Relaxed structures from a DFT study of Be on Al's site at the threading edge (a-type) dislocation in AlN (P63mc)

They can include metastable forms and reference structures, such as a clean host or a free molecule. Learned potentials proposed many of the starting structures, and made any amorphous part.

The defect in the dipole's cell (Al339BeN340, charge -1), relaxed in r2SCAN:
680
Lattice="26.4386 0 -0.0002 1.6211 26.9622 -0.0001 0 0 9.9566" pbc="T T T"
Al 25.122 16.329 0
Al 21.183 19.182 0.016
Al 26.242 19.278 0.009
Be 23.651 18.493 0.152
N 8.997 9.064 1.825
N 22.237 16.185 1.839
N 23.596 18.943 1.754
N 20.133 21.966 1.835
N 18.889 0.216 1.892
N 22.157 0.16 1.894
N 25.448 0.236 1.896
N 2.338 0.402 1.896
N 15.569 0.393 1.891
N 5.666 0.579 1.897
N 12.254 0.577 1.895
N 8.963 0.663 1.898
N 20.549 2.832 1.892
N 23.783 2.828 1.894
N 0.612 2.917 1.897
N 17.3 2.923 1.894
N 3.928 3.083 1.898
N 13.997 3.099 1.896
N 7.291 3.295 1.901
N 10.644 3.308 1.9
N 18.994 5.533 1.893
N 22.175 5.482 1.892
N 25.363 5.511 1.895
N 2.147 5.627 1.9
N 15.787 5.662 1.899
N 5.439 5.842 1.907
N 12.502 5.882 1.907
N 8.985 6.251 1.933
N 20.66 8.195 1.886
N 23.725 8.175 1.887
N 17.62 8.308 1.886
N 26.782 8.257 1.888
N 3.345 8.441 1.885
N 14.639 8.499 1.882
N 6.227 8.73 1.861
N 11.773 8.777 1.859
N 22.205 10.876 1.88
N 25.195 10.915 1.881
N 19.227 10.976 1.879
N 1.704 11.097 1.883
N 16.295 11.181 1.881
N 4.607 11.354 1.878
N 13.391 11.409 1.874
N 7.499 11.616 1.862
N 10.493 11.634 1.861
N 20.742 13.619 1.87
N 23.696 13.561 1.873
N 26.616 13.747 1.882
N 17.844 13.869 1.88
N 3.078 14.007 1.882
N 14.926 14.077 1.877
N 6.002 14.23 1.876
N 8.997 14.315 1.872
N 11.994 14.26 1.873
N 25.111 16.361 1.878
N 19.394 16.548 1.879
N 1.545 16.664 1.885
N 16.467 16.754 1.875
N 4.485 16.871 1.882
N 13.512 16.914 1.876
N 7.483 16.982 1.879
N 10.507 16.995 1.877
N 21.051 19.201 1.898
N 26.355 19.311 1.888
N 18.111 19.412 1.861
N 2.866 19.5 1.883
N 5.904 19.624 1.883
N 15.114 19.56 1.873
N 8.982 19.676 1.882
N 12.063 19.654 1.879
N 23.967 21.759 1.883
N 27.331 22.022 1.889
N 16.926 22.139 1.875
N 4.15 22.195 1.891
N 7.363 22.301 1.889
N 10.551 22.328 1.887
N 13.732 22.271 1.883
N 22.125 24.444 1.894
N 25.462 24.5 1.899
N 2.375 24.695 1.894
N 18.755 24.664 1.887
N 15.453 24.837 1.887
N 5.683 24.863 1.894
N 8.949 24.96 1.893
N 12.193 24.952 1.89
Al 22.253 17.905 2.449
Al 22.573 20.456 2.401
Al 18.528 21.191 2.4
Al 20.383 23.675 2.424
Al 17.068 23.922 2.449
Al 18.911 2.019 2.47
Al 22.161 1.965 2.471
Al 25.428 2.035 2.474
Al 2.299 2.194 2.476
Al 15.617 2.186 2.471
Al 5.638 2.38 2.476
Al 12.292 2.382 2.473
Al 8.969 2.477 2.474
Al 20.574 4.628 2.476
Al 23.773 4.624 2.478
Al 0.557 4.71 2.48
Al 17.365 4.719 2.477
Al 3.829 4.87 2.482
Al 14.105 4.889 2.479
Al 7.182 5.083 2.504
Al 10.747 5.103 2.497
Al 19.104 7.329 2.482
Al 22.187 7.276 2.482
Al 25.279 7.306 2.484
Al 1.912 7.419 2.487
Al 16.056 7.456 2.484
Al 4.915 7.61 2.489
Al 13.075 7.648 2.486
Al 7.752 7.919 2.492
Al 10.264 7.951 2.497
Al 20.689 9.986 2.482
Al 23.71 9.965 2.484
Al 26.72 10.05 2.486
Al 17.701 10.107 2.482
Al 3.238 10.24 2.484
Al 14.764 10.303 2.479
Al 6.139 10.51 2.478
Al 11.867 10.552 2.477
Al 9.001 10.764 2.476
Al 22.205 12.655 2.481
Al 25.2 12.695 2.485
Al 19.231 12.765 2.48
Al 1.699 12.893 2.484
Al 16.322 12.987 2.477
Al 4.604 13.146 2.481
Al 13.407 13.199 2.477
Al 7.518 13.369 2.481
Al 10.484 13.386 2.48
Al 23.711 15.32 2.485
Al 20.731 15.389 2.479
Al 26.623 15.533 2.49
Al 17.868 15.678 2.473
Al 3.073 15.805 2.482
Al 14.946 15.874 2.474
Al 6.01 16.007 2.482
Al 11.992 16.037 2.478
Al 8.998 16.087 2.48
Al 25.046 18.146 2.465
Al 19.515 18.37 2.458
Al 1.446 18.462 2.482
Al 16.576 18.555 2.464
Al 4.415 18.658 2.479
Al 13.568 18.702 2.47
Al 7.455 18.764 2.477
Al 10.518 18.778 2.475
Al 25.767 21.031 2.45
Al 2.576 21.269 2.466
Al 15.3 21.345 2.453
Al 5.784 21.405 2.471
Al 12.129 21.44 2.467
Al 8.964 21.462 2.471
Al 23.803 23.572 2.451
Al 27.186 23.8 2.465
Al 4.066 23.978 2.47
Al 7.335 24.09 2.471
Al 10.569 24.118 2.469
Al 13.8 24.061 2.463
Al 22.133 26.266 2.461
Al 25.431 26.309 2.466
Al 18.815 26.446 2.458
Al 2.326 26.484 2.471
Al 15.501 26.631 2.465
Al 5.654 26.655 2.472
Al 8.949 26.759 2.471
Al 12.215 26.752 2.469
N 7.72 7.835 4.347
N 10.293 7.854 4.347
N 9.002 10.734 4.334
N 22.243 17.855 4.314
N 25.042 18.126 4.342
N 19.489 18.324 4.35
N 18.471 21.178 4.348
N 18.908 2.045 4.382
N 22.163 1.989 4.383
N 25.433 2.063 4.384
N 2.303 2.225 4.386
N 15.613 2.217 4.383
N 5.644 2.41 4.391
N 12.286 2.41 4.389
N 8.969 2.501 4.39
N 20.575 4.643 4.381
N 23.773 4.64 4.381
N 0.555 4.729 4.384
N 17.368 4.735 4.382
N 3.827 4.894 4.388
N 14.109 4.909 4.387
N 7.204 5.12 4.395
N 10.735 5.133 4.395
N 19.109 7.326 4.374
N 22.188 7.277 4.375
N 25.276 7.306 4.376
N 1.899 7.412 4.374
N 16.07 7.444 4.372
N 4.885 7.587 4.368
N 13.108 7.62 4.366
N 20.686 9.974 4.371
N 23.712 9.955 4.372
N 26.726 10.036 4.373
N 17.694 10.087 4.37
N 3.245 10.22 4.372
N 14.759 10.279 4.369
N 6.145 10.482 4.361
N 11.864 10.521 4.358
N 22.203 12.638 4.366
N 19.215 12.739 4.366
N 25.212 12.677 4.368
N 1.714 12.873 4.373
N 16.306 12.96 4.368
N 4.62 13.123 4.369
N 13.393 13.175 4.365
N 7.528 13.348 4.358
N 10.477 13.365 4.356
N 23.719 15.295 4.36
N 20.713 15.355 4.359
N 26.632 15.517 4.374
N 17.85 15.647 4.364
N 3.086 15.782 4.372
N 14.931 15.852 4.366
N 6.019 15.991 4.368
N 11.982 16.021 4.365
N 8.998 16.074 4.365
N 1.443 18.441 4.375
N 16.564 18.534 4.362
N 4.416 18.648 4.375
N 13.56 18.692 4.368
N 7.455 18.76 4.373
N 10.515 18.774 4.371
N 22.557 20.547 4.367
N 25.757 21.049 4.396
N 2.573 21.281 4.386
N 15.289 21.349 4.369
N 5.783 21.416 4.381
N 12.125 21.448 4.375
N 8.962 21.471 4.378
N 23.811 23.608 4.383
N 20.382 23.758 4.358
N 27.19 23.832 4.384
N 4.069 24.006 4.384
N 17.058 23.951 4.372
N 7.337 24.111 4.382
N 10.568 24.137 4.379
N 13.795 24.081 4.377
N 22.133 26.298 4.382
N 25.437 26.343 4.384
N 2.332 26.519 4.385
N 18.81 26.489 4.375
N 5.659 26.687 4.386
N 15.493 26.662 4.381
N 8.951 26.784 4.385
N 12.211 26.776 4.383
Al 5.427 5.851 4.944
Al 12.519 5.887 4.94
Al 8.992 6.307 4.864
Al 8.999 9.006 4.946
Al 22.123 24.464 4.949
Al 18.886 0.237 4.954
Al 22.156 0.179 4.956
Al 25.449 0.262 4.959
Al 2.339 0.431 4.962
Al 15.568 0.417 4.957
Al 5.668 0.603 4.96
Al 12.254 0.597 4.957
Al 8.964 0.681 4.958
Al 20.549 2.848 4.96
Al 23.783 2.846 4.961
Al 0.611 2.94 4.962
Al 17.3 2.941 4.958
Al 3.927 3.109 4.96
Al 14 3.12 4.957
Al 7.292 3.322 4.954
Al 10.645 3.33 4.952
Al 19 5.541 4.962
Al 22.176 5.491 4.964
Al 25.359 5.523 4.963
Al 2.137 5.64 4.96
Al 15.799 5.669 4.957
Al 20.661 8.193 4.968
Al 23.724 8.175 4.969
Al 17.624 8.3 4.967
Al 26.779 8.254 4.97
Al 3.339 8.43 4.97
Al 14.647 8.482 4.966
Al 6.23 8.698 4.96
Al 11.77 8.739 4.959
Al 22.203 10.87 4.973
Al 25.199 10.909 4.974
Al 19.22 10.963 4.97
Al 1.712 11.085 4.972
Al 16.287 11.162 4.967
Al 4.619 11.334 4.969
Al 13.382 11.386 4.966
Al 7.511 11.588 4.966
Al 10.484 11.606 4.965
Al 20.733 13.605 4.973
Al 23.7 13.554 4.976
Al 26.623 13.739 4.975
Al 17.832 13.85 4.965
Al 3.091 13.989 4.972
Al 14.915 14.057 4.966
Al 6.015 14.211 4.97
Al 11.983 14.242 4.967
Al 8.998 14.301 4.967
Al 22.232 16.182 4.98
Al 25.101 16.372 4.975
Al 19.386 16.524 4.961
Al 1.548 16.648 4.977
Al 16.464 16.737 4.963
Al 4.488 16.857 4.973
Al 13.508 16.9 4.966
Al 7.484 16.973 4.97
Al 10.505 16.986 4.968
Al 23.542 18.957 4.988
Al 21.068 19.1 4.963
Al 26.312 19.281 4.984
Al 18.128 19.393 4.965
Al 2.844 19.49 4.977
Al 5.896 19.622 4.972
Al 15.122 19.552 4.963
Al 8.981 19.677 4.968
Al 12.065 19.652 4.965
Al 23.955 21.779 4.972
Al 27.317 22.037 4.969
Al 19.984 22.072 5.014
Al 4.142 22.21 4.967
Al 16.92 22.152 4.954
Al 7.36 22.314 4.965
Al 10.552 22.338 4.963
Al 13.736 22.281 4.959
Al 25.46 24.526 4.956
Al 2.372 24.721 4.963
Al 18.747 24.698 4.952
Al 5.682 24.886 4.963
Al 15.455 24.856 4.955
Al 8.95 24.978 4.961
Al 12.195 24.968 4.959
N 6.226 8.73 6.84
N 11.773 8.777 6.837
N 8.997 9.064 6.803
N 7.498 11.616 6.841
N 10.493 11.634 6.839
N 23.694 13.574 6.85
N 22.237 16.228 6.84
N 21.018 19.185 6.83
N 18.105 19.409 6.845
N 20.135 21.96 6.81
N 18.887 0.216 6.87
N 22.157 0.162 6.871
N 25.448 0.238 6.874
N 2.338 0.402 6.875
N 15.571 0.391 6.87
N 5.666 0.579 6.876
N 12.254 0.577 6.873
N 8.963 0.662 6.876
N 20.548 2.833 6.871
N 23.783 2.829 6.872
N 0.612 2.917 6.875
N 17.299 2.923 6.872
N 3.928 3.083 6.877
N 13.998 3.098 6.875
N 7.291 3.295 6.879
N 10.644 3.308 6.879
N 18.994 5.534 6.872
N 22.175 5.482 6.871
N 25.363 5.512 6.873
N 2.147 5.628 6.878
N 15.787 5.662 6.877
N 5.439 5.843 6.886
N 12.503 5.882 6.886
N 8.985 6.251 6.912
N 20.66 8.196 6.865
N 23.725 8.177 6.865
N 17.62 8.309 6.864
N 26.781 8.259 6.866
N 3.345 8.443 6.863
N 14.639 8.499 6.861
N 22.205 10.88 6.858
N 25.193 10.92 6.86
N 19.228 10.979 6.859
N 1.702 11.101 6.861
N 16.295 11.181 6.859
N 4.606 11.355 6.856
N 13.391 11.409 6.852
N 20.745 13.628 6.851
N 26.61 13.756 6.858
N 17.843 13.869 6.857
N 3.077 14.009 6.861
N 14.925 14.077 6.855
N 6.001 14.23 6.854
N 8.996 14.315 6.851
N 11.993 14.26 6.851
N 25.098 16.399 6.851
N 19.386 16.547 6.852
N 1.544 16.667 6.864
N 16.465 16.753 6.853
N 4.483 16.871 6.86
N 13.511 16.914 6.854
N 7.482 16.982 6.858
N 10.506 16.995 6.856
N 23.574 19.065 6.85
N 26.337 19.302 6.866
N 2.858 19.499 6.863
N 5.901 19.623 6.863
N 15.112 19.56 6.853
N 8.981 19.676 6.861
N 12.062 19.654 6.858
N 23.938 21.794 6.894
N 27.32 22.019 6.876
N 16.929 22.136 6.855
N 4.147 22.194 6.87
N 7.362 22.301 6.868
N 10.551 22.327 6.866
N 13.733 22.271 6.862
N 22.123 24.45 6.866
N 25.462 24.508 6.875
N 2.374 24.694 6.873
N 18.757 24.659 6.86
N 15.454 24.836 6.865
N 5.682 24.862 6.872
N 8.949 24.96 6.871
N 12.193 24.951 6.869
Al 18.909 2.02 7.449
Al 22.161 1.966 7.45
Al 16.571 18.552 7.449
Al 22.36 20.58 7.412
Al 25.731 21.026 7.44
Al 18.515 21.175 7.433
Al 2.569 21.268 7.448
Al 15.299 21.344 7.441
Al 12.129 21.44 7.447
Al 23.803 23.595 7.445
Al 20.395 23.691 7.431
Al 27.182 23.799 7.446
Al 17.067 23.921 7.436
Al 4.064 23.978 7.449
Al 7.334 24.089 7.45
Al 10.569 24.118 7.448
Al 13.8 24.061 7.444
Al 22.133 26.271 7.44
Al 25.433 26.314 7.447
Al 18.816 26.443 7.447
Al 15.501 26.63 7.445
Al 8.949 26.759 7.45
Al 12.215 26.751 7.448
Al 25.429 2.036 7.453
Al 2.299 2.194 7.454
Al 15.617 2.185 7.451
Al 5.638 2.38 7.454
Al 12.292 2.382 7.452
Al 8.969 2.477 7.453
Al 20.573 4.629 7.455
Al 23.773 4.625 7.456
Al 0.557 4.71 7.458
Al 17.365 4.72 7.455
Al 3.829 4.871 7.461
Al 14.106 4.889 7.458
Al 7.182 5.083 7.482
Al 10.747 5.103 7.476
Al 19.104 7.33 7.46
Al 22.187 7.277 7.46
Al 25.279 7.307 7.462
Al 1.911 7.42 7.465
Al 16.056 7.456 7.462
Al 4.914 7.61 7.467
Al 13.075 7.648 7.464
Al 7.752 7.919 7.471
Al 10.264 7.95 7.475
Al 20.69 9.988 7.461
Al 23.71 9.967 7.462
Al 17.702 10.108 7.46
Al 26.718 10.053 7.464
Al 3.236 10.242 7.462
Al 14.764 10.303 7.458
Al 6.139 10.51 7.457
Al 11.867 10.552 7.455
Al 9.001 10.764 7.454
Al 22.206 12.661 7.461
Al 25.197 12.702 7.463
Al 19.233 12.769 7.459
Al 1.694 12.898 7.461
Al 16.322 12.987 7.456
Al 4.603 13.147 7.459
Al 13.406 13.199 7.455
Al 7.518 13.37 7.46
Al 10.484 13.386 7.458
Al 23.71 15.337 7.462
Al 20.732 15.403 7.456
Al 26.612 15.548 7.459
Al 17.865 15.676 7.454
Al 3.07 15.806 7.463
Al 14.945 15.874 7.453
Al 6.008 16.007 7.46
Al 11.991 16.037 7.456
Al 8.997 16.087 7.458
Al 22.266 17.958 7.477
Al 25.011 18.172 7.505
Al 19.506 18.36 7.458
Al 1.432 18.463 7.469
Al 4.41 18.657 7.459
Al 13.567 18.702 7.451
Al 7.453 18.764 7.456
Al 10.517 18.777 7.454
Al 5.782 21.405 7.451
Al 8.963 21.462 7.45
Al 2.326 26.484 7.45
Al 5.654 26.655 7.451
N 4.886 7.586 9.346
N 13.108 7.62 9.344
N 7.72 7.835 9.325
N 10.293 7.854 9.325
N 20.686 9.975 9.349
N 23.712 9.955 9.35
N 17.696 10.09 9.348
N 3.246 10.219 9.35
N 14.761 10.28 9.348
N 6.145 10.482 9.339
N 11.864 10.521 9.336
N 9.003 10.734 9.312
N 22.203 12.638 9.344
N 19.22 12.746 9.344
N 25.212 12.675 9.346
N 1.718 12.866 9.349
N 16.31 12.963 9.347
N 4.62 13.124 9.348
N 13.395 13.176 9.344
N 7.528 13.349 9.336
N 10.478 13.366 9.335
N 23.72 15.289 9.333
N 20.726 15.373 9.331
N 26.647 15.497 9.342
N 17.864 15.654 9.345
N 14.938 15.854 9.345
N 6.018 15.992 9.347
N 11.986 16.022 9.343
N 8.999 16.075 9.343
N 22.341 17.931 9.335
N 19.563 18.336 9.346
N 16.59 18.536 9.344
N 13.571 18.693 9.347
N 10.518 18.774 9.349
N 21.992 20.908 9.344
N 18.534 21.18 9.34
N 20.408 23.75 9.341
N 18.907 2.044 9.36
N 22.164 1.99 9.361
N 25.433 2.062 9.363
N 2.302 2.224 9.364
N 15.614 2.211 9.362
N 5.644 2.41 9.369
N 12.287 2.408 9.367
N 8.969 2.501 9.369
N 20.575 4.642 9.359
N 23.774 4.64 9.36
N 0.555 4.728 9.362
N 17.368 4.734 9.36
N 3.827 4.893 9.367
N 14.11 4.908 9.365
N 7.204 5.12 9.373
N 10.735 5.132 9.373
N 19.109 7.326 9.352
N 22.187 7.277 9.353
N 25.276 7.306 9.354
N 1.9 7.412 9.352
N 16.071 7.445 9.35
N 26.726 10.035 9.35
N 3.085 15.786 9.352
N 25.024 18.072 9.367
N 1.417 18.45 9.358
N 4.407 18.65 9.354
N 7.453 18.761 9.352
N 25.708 21.045 9.367
N 2.562 21.281 9.365
N 15.309 21.35 9.351
N 5.78 21.416 9.36
N 12.131 21.448 9.354
N 8.963 21.471 9.356
N 23.803 23.612 9.372
N 27.184 23.829 9.363
N 17.067 23.946 9.35
N 4.067 24.005 9.362
N 7.337 24.111 9.36
N 10.569 24.136 9.358
N 13.799 24.08 9.355
N 22.136 26.305 9.36
N 25.436 26.34 9.364
N 2.331 26.517 9.363
N 18.814 26.47 9.359
N 5.659 26.686 9.364
N 15.496 26.658 9.36
N 8.951 26.784 9.363
N 12.212 26.775 9.362
Al 8.992 6.307 9.842
Al 18.885 0.232 9.932
Al 22.157 0.18 9.935
Al 25.448 0.26 9.938
Al 2.338 0.43 9.94
Al 15.575 0.406 9.934
Al 5.668 0.602 9.939
Al 12.257 0.594 9.935
Al 8.965 0.68 9.936
Al 20.548 2.846 9.938
Al 23.783 2.846 9.94
Al 0.611 2.94 9.94
Al 17.3 2.94 9.937
Al 3.927 3.108 9.939
Al 14.001 3.117 9.935
Al 7.292 3.322 9.932
Al 10.646 3.329 9.931
Al 18.999 5.54 9.94
Al 22.175 5.491 9.942
Al 25.359 5.523 9.942
Al 2.137 5.639 9.938
Al 15.799 5.669 9.935
Al 5.427 5.851 9.922
Al 12.52 5.886 9.918
Al 20.661 8.193 9.946
Al 23.724 8.175 9.948
Al 17.625 8.301 9.945
Al 26.779 8.253 9.948
Al 3.34 8.428 9.948
Al 14.647 8.482 9.945
Al 6.23 8.698 9.938
Al 11.77 8.739 9.937
Al 8.999 9.006 9.924
Al 19.222 10.968 9.948
Al 16.288 11.164 9.945
Al 4.619 11.334 9.946
Al 13.383 11.386 9.944
Al 7.511 11.589 9.944
Al 10.485 11.607 9.943
Al 20.739 13.617 9.949
Al 17.837 13.855 9.943
Al 3.09 13.991 9.949
Al 14.917 14.058 9.944
Al 6.015 14.212 9.948
Al 11.985 14.242 9.945
Al 8.998 14.301 9.945
Al 22.244 16.211 9.937
Al 19.404 16.542 9.943
Al 16.474 16.74 9.943
Al 13.513 16.901 9.945
Al 7.484 16.973 9.948
Al 10.507 16.987 9.946
Al 18.177 19.401 9.934
Al 5.891 19.622 9.949
Al 15.141 19.553 9.94
Al 8.981 19.677 9.946
Al 12.071 19.652 9.943
Al 23.858 21.753 9.925
Al 20.311 21.93 9.935
Al 27.292 22.028 9.935
Al 16.976 22.142 9.929
Al 4.136 22.208 9.944
Al 7.36 22.313 9.943
Al 10.555 22.337 9.941
Al 13.749 22.278 9.936
Al 22.12 24.47 9.927
Al 25.454 24.518 9.937
Al 2.369 24.717 9.94
Al 18.779 24.651 9.933
Al 15.464 24.848 9.933
Al 5.681 24.884 9.941
Al 8.951 24.977 9.94
Al 12.198 24.966 9.937
Al 22.203 10.871 9.951
Al 25.2 10.907 9.952
Al 1.714 11.081 9.95
Al 23.699 13.552 9.955
Al 26.629 13.727 9.952
Al 1.541 16.654 9.95
Al 4.486 16.859 9.952
Al 2.827 19.49 9.953
